hexagonal Cd(0001)/cubic LuMg(111) interface
functional: r2SCAN+rVV10
work of separation (WoS): 2.08 J m⁻²
shortest interatomic distance across the interface: 2.92 angstrom
contact potential V_c: 0.96 eV

cubic GaP(100) grown on cubic SrTe(100)
functional: r2SCAN+rVV10 with HSE06 band edges
VBO (GaP − SrTe): 0.45 eV
CBO (GaP − SrTe): 0.47 eV